First-principles data

| Formula | Symmetry | System | Method | Result |
|---|---|---|---|---|
| Cd5SeTe4 | I4/mmm, tetragonal | +2% strain along the [110] axis, no transverse cell relaxation | LDA | density of states within about 0.2 eV of the Fermi energy 0.455 states/eV per atom |
| NiMo2 | P-3m1 | - | PBE | density of states within about 0.2 eV of the Fermi energy 1.072 states/eV per atom |
| IrPt2 | Immm, orthorhombic | - | PBE | density of states within about 0.2 eV of the Fermi energy 1.737 states/eV per atom; mean Fermi velocity ⟨v_F⟩ 3.543 10⁵ m/s |
| Al2C3Zr5 | R-3m, rhombohedral | - | PBEsol | density of states within about 0.2 eV of the Fermi energy 0.309 states/eV per atom; VRH shear modulus G 105.0 GPa; isotropic Young's modulus in the Voigt–Reuss–Hill (VRH) scheme 253.1 GPa; elastic stiffness c11 303.2 GPa; elastic stiffness c12 73.98 GPa; elastic stiffness c13 72.55 GPa |
| Si4TaTi | F222, orthorhombic | at 16 gigapascals | r2SCAN | density of states within about 0.2 eV of the Fermi energy 0.228 states/eV per atom |
| LiMo2NaO4 | C2/m, monoclinic | +1.6% (100) biaxial strain | PBEsol | density of states within about 0.2 eV of the Fermi energy 0.120 states/eV per atom; E_strain 6.237 meV atom⁻¹; mean in-plane stress (negative in compression) 6.575 GPa |
| AsCl2GeK | P-6m2, hexagonal | - | LDA | density of states within about 0.2 eV of the Fermi energy 1.158 states/eV per atom |
| ZrMoSiGe | P4/mmm | - | PW91 | density of states within about 0.2 eV of the Fermi energy 0.687 states/eV per atom |